DFT results

When a free-standing 0.27 nm thick (110) film of Rh in Fm-3m (2 atomic layers, 300 K, current along [001]) is calculated with RPBE on rescaled r2SCAN geometries (remark: not checked against measurements), the ballistic conductance per unit width at E − EF = -0.2 eV is 4.61 G₀/nm, the ballistic conductance per unit width at E − EF = -0.1 eV is 4.49 G₀/nm, the ballistic conductance per unit width at E − EF = +0.1 eV is 5.63 G₀/nm and the ballistic conductance per unit width at E − EF = +0.2 eV is 6.34 G₀/nm.
When a free-standing (111) nanofilm (thickness 1.11 nm) of Ir in Fm3̄m, No. 225 (5 atomic layers thick, top surface covered by an ordered oxygen overlayer at 7.8 atoms nm⁻², T = 300 K, current ∥ [12̄1]) is calculated with RPBE on rescaled r2SCAN geometries (remark: not checked against measurements), the conductance per unit width in the ballistic limit is 21.6 G₀/nm, the ballistic conductance per unit cross-sectional area is 1.49 ×10¹⁵ S/m², the ratio of ballistic conductance per cross-sectional area to that of the bulk is 0.756, the conductivity ratio σ/σ_bulk assuming equal, constant relaxation times is 0.536 and the G_bal/G_bal,clean along the same crystal direction is 0.864.